DFT results

| Formula | Space group | System | Method | Result |
|---|---|---|---|---|
| Heusler ScPd2In | Fm-3m | - | GGA-PBEsol | near-Fermi-level density of states (DOS, window half-width ≈ 0.2 eV) 0.493 states/eV per atom; avg. Fermi velocity vF 6.401 10⁵ m/s |
| Mg4IrCu2 | - | (0001) film, about 14 Å thick (on the ordered crystal's own axes) | HSE | near-Fermi-level density of states (DOS, window half-width ≈ 0.2 eV) 0.493 states/eV per atom |